r2SCAN+rVV10 predicts that the ligand transfer F* + GaCl3 → Cl* + GaFCl2, which hands Cl to a top Si atom (originally bonded to 3 O and 1 F) on α-cristobalite SiO2(101) with 4.9 F per nm² (1.63 nm² cell) (remark: this method missed its lab check on barriers; a higher saddle may lie on the way) has a forward activation barrier starting from the adsorbed reactant of 1.23 eV, an energy of the TS referenced to the separated reactants of 0.71 eV, a reverse barrier from the adsorbed products of 0.49 eV and an overall barrier height with desorption, max(E_j − E_i) for state j after state i of 1.41 eV.
r2SCAN+rVV10 gives the reaction S-H* + InMe3 → S-InMe2* + CH4 (first ligand exchange) on zinc-blende ZnS(110), one H2S per top Zn site, one third split into SH and H (1.22 nm² cell) (remark: this method missed its lab check on barriers) a surface reaction barrier from the adsorbed reactant, E_act of 0.25 eV, an apparent barrier referenced to separated reactants of -0.65 eV, a reverse barrier from the adsorbed products of 2.21 eV and an overall kinetic barrier for reaction and desorption (largest cumulative climb between any state and a later one) of 0.25 eV.
HSE06-D3(BJ)//r2SCAN+rVV10 predicts that the reaction GaCl3(g) → GaCl2* + Cl* (dissociative adsorption; GaCl2 goes to the P atom and Cl to the In atom) at two bonded surface atoms (bare In and bare P) on clean (2×2)-reconstructed InP(111)A surface (1.80 nm² cell) (remark: r2SCAN+rVV10 missed its lab check on barriers) has a surface reaction barrier from the adsorbed reactant, E_act of 0.11 eV and an apparent barrier referenced to separated reactants of -2.25 eV.
ωB97M-V//r2SCAN+rVV10 gives the reaction GeH3SiH3(g) + H* → SiH3* + GeH4(g) (exchange with a surface group; the two bonds swap partners) at a surface Ge atom on hydrogen-passivated germanium (110) surface (1.36 nm² cell) (remark: not checked against measurements) a surface reaction barrier from the adsorbed reactant, E_act of 2.63 eV, an apparent barrier referenced to separated reactants of 2.34 eV, a reverse barrier from the adsorbed products of 2.79 eV and an overall kinetic barrier for reaction and desorption (largest cumulative climb between any state and a later one) of 2.63 eV.
RPBE//r2SCAN+rVV10 gives the reaction CH3* + H* → CH4(g) (recombinative desorption) at two top atoms that face each other across a trough (Si-CH3 and Si-H) on otherwise hydrogen-covered silicon (110) surface (1.25 nm² cell) (remark: r2SCAN+rVV10 missed its lab check on barriers) an activation energy from the start of the reaction path of 2.80 eV and a reverse barrier from the adsorbed products of 1.22 eV.
RPBE//r2SCAN+rVV10 predicts that the reaction NH2* → NH* + H* (ligand's decomposition on a metal; following NH3 → NH2* + H) on bare Cu(111) (0.88 nm² cell) (remark: not checked against measurements) has a forward reaction barrier, E_a,fwd of 1.57 eV and an activation energy for the back reaction of 0.87 eV.
ωB97M-V//r2SCAN+rVV10 predicts that the reaction O-TiCl3* + H2O → O-TiCl2(OH)* + HCl (co-reactant's ligand exchange; following O-H* + TiCl4 → O-TiCl3* + HCl; the grafted Ti is bonded to one O and one OH of the surface) on amorphous InGaZnO4 with 6.9 OH/nm² (1.16 nm² cell) (remark: r2SCAN+rVV10 missed its lab check on barriers; one patch of a glass that a learned potential made) has an E_a, largest rise from a local minimum to a saddle point of 0.69 eV, an apparent barrier referenced to separated reactants of -0.12 eV and a reverse activation barrier, largest minimum-to-saddle rise of 0.26 eV.
rev-vdW-DF2//r2SCAN+rVV10 predicts that the reaction Si-H* + ZnEt2 → Si-ZnEt* + C2H6 (ligand exchange on a hydrogen-ended surface) on 4H-SiC(0001):H, one H atom per outermost Si (0.98 nm² cell) (remark: not checked against measurements; on the hexagonally stacked one of this polytype's two terraces) has an E(TS) − E(adsorbed reactants) of 1.68 eV, an E(TS) − E(separated reactants) of 1.29 eV, a reverse barrier from the adsorbed products of 2.28 eV and an overall kinetic barrier (largest E_later − E_earlier over all pairs of states, counting desorption) of 1.68 eV.
HSE06-D3(BJ)//r2SCAN+rVV10 predicts that the ligand transfer F* + TiCl4 → Cl* + TiFCl3, which hands Cl to a top Sc atom (originally bonded to 5 F; already with 1 Cl in place of as many F) on 5-coordinated surface site of ScF3 (100) (1.62 nm² cell) (remark: r2SCAN+rVV10 missed its lab check on barriers; a higher saddle may lie on the way; a lower path may exist; other bonds change too; the products lie above the transition state; the saddle covers only part of the step) has a forward activation barrier starting from the adsorbed reactant of 0.09 eV, an energy of the TS referenced to the separated reactants of -1.15 eV and an overall barrier height with desorption, max(E_j − E_i) for state j after state i of 1.57 eV.
rev-vdW-DF2 on r2SCAN+rVV10 geometries gives the reaction Sn-O + H2O → Sn-OH + H-O of one molecule with one Sn-O bond in SnO2 (amorphous) (at one 2.04 Å bond picked as typical, with the attacked Sn bonded to 7 O, and the leaving O to 3 Sn at angles of 109° and 133° to the bond) (remark: barely checked against measurements; a learned potential made the glass; other bonds change too; probably about 0.2 eV too low, to judge by coupled cluster on molecules; the search is unsure in glasses with a metal; includes the molecule's move from another atom, where it may react more easily) an activation energy E_a from the lowest-energy pre-reaction state at the bond of 1.59 eV.
r2SCAN+rVV10 gives the etch step (*Ge)(*Si)(*SiF)GeF + H(g) → (*Ge)(*SiF)GeHF + *Si• (H• breaking the Ge-Si back bond, from the Ge side) on (2×1)-reconstructed Si0.5Ge0.5(100) surface with each dimer atom terminated by one fluorine atom (at a site with one Ge that starts bonded to F at 1.75, Si at 2.40, Si at 2.47 and Ge at 2.44 Å, whose 2.40 Å bond breaks, 1.22 nm² cell) (remark: this method missed its lab check on barriers; for an etchant aimed at that atom, though a free one may go elsewhere; no saddle was found; one random arrangement of the alloy; semilocal DFT tends to lower or remove radicals' barriers) an activation energy relative to the start of the reaction path of 0.00 eV.
rev-vdW-DF2//r2SCAN+rVV10 predicts that the etch step (*N)2Si(OH)2 + HF(g) → (*N)SiF(OH)2 + *NH (HF breaking the Si-N back bond; once the site has reacted with 1 H2O; the site also has a dative bond to *NH2) on β-Si3N4(0001) with 6.0 NH2 and 6.0 NH per nm² (1.50 nm² cell) (remark: r2SCAN+rVV10 missed its lab check on barriers; a higher saddle may lie on the way; a lower path may exist; includes the relief of any strain from the step before) has an E(TS) − E(adsorbed reactants) of 1.29 eV and a ΔE‡ measured from the separated reactants of 0.48 eV.